First-principles data

r²SCANh predicts that O16Sn7W (space group C2, #5) (remark: the magnetic order is undecided) has a maximum local magnetic moment of 0.83 μB and a μ_0M of 0.00 T.